Simulation summary

1. W4S3Se5 (P3m1), +2.4% (0001) biaxial strain, out-of-plane dimension fixed: PET-OMAD-S+D3(BJ) (machine-learned potential) lowest zone-center optical phonon frequency (negative if imaginary) 19.04 cm-1